zinc-blende GeSi, In dopant on a Si site, ordered structure, -1 charge state, defect concentration 1×10²⁰ cm⁻³, electron-phonon scattering neglected / HSE06 (partly with r²SCAN force constants) + T-matrix and Boltzmann transport (remark: the same calculation in r2SCAN missed its lab check on dopants that give free carriers; the real, disordered material conducts heat much less well) / κ$_{L}$ at 200 K: 69.8 W/(m·K) / κ$_{L}$ at 400 K: 40.6 W/(m·K) / κ$_{L}$ at 600 K: 30.4 W/(m·K)
wurtzite ZnO (P63mc), C on O's site, neutral, 2 unpaired electrons, 1e20 defects/cm³, averaged over directions / PBEsol (partly with r²SCAN force constants) + T-matrix and Boltzmann transport (remark: the same calculation in r2SCAN missed its lab check; leaves out scattering by the defect's spin or reorientation; the change in the bonds probably reaches beyond the atoms calculated; from a small supercell, whose images affect the defect strongly) / κ$_{L}$ at 200 K: 56.4 W/(m·K) / κ$_{L}$ at 400 K: 27.0 W/(m·K) / κ$_{L}$ at 600 K: 16.9 W/(m·K)
wurtzite GaN (P6$_{3}$mc), La dopant on a Ga site, isotropic average, with 1e20 neutral defects per cm³ / r²SCAN + T-matrix and Boltzmann transport (remark: this method missed its lab check) / κ$_{L}$ at 200 K: 121 W/(m·K) / κ$_{L}$ at 400 K: 75.2 W/(m·K) / κ$_{L}$ at 600 K: 56.6 W/(m·K)
β-Ga$_{2}$O$_{3}$, P dopant on a Ga site, tetrahedrally coordinated Ga site, charge state +2, free-carrier scattering neglected, defect concentration 1 × 10²⁰ cm⁻³, directionally averaged / r²SCAN + T-matrix and Boltzmann transport (remark: this method missed its lab check on dopants that give free carriers; the defect's scattering is probably a little low) / κ$_{L}$ at 200 K: 24.1 W/(m·K) / κ$_{L}$ at 400 K: 11.7 W/(m·K) / κ$_{L}$ at 600 K: 7.90 W/(m·K)